We ran LDA on GeCo (space group Pm-3m, cubic) (spins ferromagnetic) (remark: doubtful: it includes the strain energy of another functional's geometry) and found that its heat of formation is 0.02 eV/atom.

When lanthanum copper oxyselenide (LaCuOSe) (space group P4/nmm, tetragonal) is calculated with GGA-PBEsol, the heat of formation is -2.07 eV/atom.

We ran MACE-MPA-0 (machine-learned potential) on HfZrN2 (space group P3m1, trigonal) and found that its heat of formation is -1.79 eV/atom.

When ZnInAlO4 (space group Imma) is calculated with GGA-PBEsol, the heat of formation is -2.07 eV/atom.